| compound | symmetry | functional | crystallographic density D$_x$ [g cm⁻³] | average nearest-neighbor distance [angstrom] | cell length a [angstrom] | c lattice constant [angstrom] | Bi-site bond length averaged over the 4 nearest neighbours [angstrom] |
|---|---|---|---|---|---|---|---|
| InGa$_2$PBi$_2$ | No. 156 | DFT-PBEsol | 6.607 | 2.593 | 4.331 | 10.88 | 2.775 |